How well do first-principles methods describe Dy2S3 (Pnma)?

Band gap: calculated: r2SCAN+U, with Dy³⁺ and U = 5 eV, on the r2SCAN structure 0.91 eV | experiment: 1.77 eV (orthorhombic)
Density: calculated: DFT (r2SCAN) 6.52 g/cm³; r2SCAN+rVV10 6.58 g/cm³; DFT (PBE) 6.47 g/cm³; HSE06+D3 6.86 g/cm³ | experiment: 6.55 g/cm³ (orthorhombic)
Debye temperature: calculated: DFT (r2SCAN) 302 K | experiment: 370 K (α)